DFT-r2SCAN gives the point defect As_Se (next to 4 Zn) in HgSeTe2Zn2 (P3m1) (1/6 substitution) a substitution energy of 1.73 eV.
DFT-PBEsol predicts that AlAs5BGa3 (Cm) has a formation energy of -0.20 eV/atom.